DFT results

formula & system & functional & remark & mean absolute nuclear quadrupole coupling constant C_Q of indium-115 across 4 sites where that atom is indium [MHz] & lowest absolute value of C_Q(¹¹⁵In) across 4 sites occupied by indium [MHz] & ¹¹⁵In quadrupole coupling e²qQ/h (C_Q), largest magnitude among 4 sites occupied by In [MHz] & 1σ width of the distribution of indium-115 quadrupolar coupling (C_Q) magnitudes over 4 In sites [MHz] \\
\hline
amorphous InGaZnO$_4$ & nearest metal to an H on metal at an O vacancy holding two H (charge +2) & LAK on r²SCAN geometries & such values missed their lab check, which had only other elements; a learned potential made the glass; some sites aren't minima in HSE06 & 308 & 137 & 523 & 189 \\